First-principles data

GGA-PBEsol run on NbZrW2C4 in P2/m finished: density of states within about 0.4 eV of the Fermi level = 0.349 states/eV per atom
HSE run on Pb6S2SeTe3 in Pmmm, +1.5% isotropic strain within the (001) plane finished: longest distance from Pb to its first shell of neighbours = 3.222 Å, strain normal to the (001) plane = -0.979 %
r²SCAN run on Ti3Nb in Pmmn, under +1.5% shear between [100] and [010] finished: mean distance to the nearest neighbour = 2.759 Å, shortest distance from Ti to its first shell of neighbours = 2.748 Å, longest distance from Ti to its first shell of neighbours = 3.048 Å
GGA-PBEsol run on BaHfSb2O8 in C2/m, under biaxial strain of +1.5% in the (001) plane, other dimensions fixed (remark: doubtful) finished: hole mass (harmonic mean over directions) = 3.519 m_e
GGA-PBEsol run on Hf2VPb in P4/mmm finished: calculated band gap = 0.00 eV
r2SCAN+rVV10 run on C4Br2F6Te in C2/c, under 6 GPa pressure finished: electron effective mass = 2.30 m_e
PBEsol+D3 run on Cd3Mg3S4Se2 in C2/m finished: hole mass (harmonic mean over directions) = 0.616 m_e
GGA-PBEsol run on InBiS2 in C2/m finished: volume = 25.3 Å³/atom
MS-PBEl run on LuCo3CuC in P6/mmm finished: density of states within about 0.4 eV of the Fermi level = 0.768 states/eV per atom
BEEF-vdW run on La5Si4 in C2/m finished: density of states within about 0.2 eV of the Fermi level = 0.892 states/eV per atom
PET-OMat-S (machine-learned potential) run on KS in Fm-3m finished: energy relative to the P-62m structure = 588.0 meV/atom
TPSSh run on beta-Li3PO4 in Pmn21 finished: calculated smallest direct gap = 7.432 eV [experimental value: Li3PO4 (γ, Pnma): band gap 8.0 eV (single crystal)]
WC run on tetragonal scheelite BiVO4 finished: electron effective mass = 1.02 m_e
evGW0@r2SCAN run on guanajuatite (Bi2Se3), +0.75% isotropic strain within the (001) plane finished: calculated band gap = 1.42 eV [experimental value: unstrained Bi2Se3 (rhombohedral, R-3m): band gap 0.3 eV (single crystal)]
RPA@r2SCAN run on MgAl in C2/m finished: formation energy = 0.00 eV/atom
PET-OMat-S (machine-learned potential) run on V2FePtNi4Pd4 in P1 finished: volume = 13.3 Å³/atom
HSE run on SrMg2Au2Si2 in R-3m finished: volume = 20.7 Å³/atom
GGA-PBEsol run on Ti3VWN5 in R3m finished: volume = 9.2 Å³/atom
MVS run on TiRu2Ni3Al4 in P4mm finished: reflectance at 589 nm = 46.56 %, refractive index at 589 nm = 3.028, extinction coefficient at 589 nm = 2.538, refractive index at 193 nm = 1.624, extinction coefficient at 193 nm = 2.039
GGA-PBEsol run on YbAs in Fm-3m (remark: without LO-TO splitting) finished: highest zone-center phonon = 174 cm-1
LDA run on C6H5BrN2 in P-1, at 2 GPa (remark: doubtful) finished: hole mass (harmonic mean over directions) = 3.129 m_e
r²SCAN run on Zr2V2Ge3 in C2/m finished: volume = 17.0 Å³/atom
HSE run on PbMoF6 in P312 finished: formation energy = -2.57 eV/atom
PET-OMat-S (machine-learned potential) run on Zr3TaGe2 in P-3m1 finished: volume = 19.0 Å³/atom